| Formula | System | Functional | Remark | C_Q(¹¹⁵In) [MHz] |
|---|---|---|---|---|
| non-crystalline InGaZnO$_4$ formed by cooling at 270 kelvin per picosecond | In atom (bonded to 6 O at 2.07 to 2.35 Å), pristine, quenched model 1 | LAK on r2SCAN geometries | such values missed their lab check, which had only other elements; a learned potential made the glass | -294 |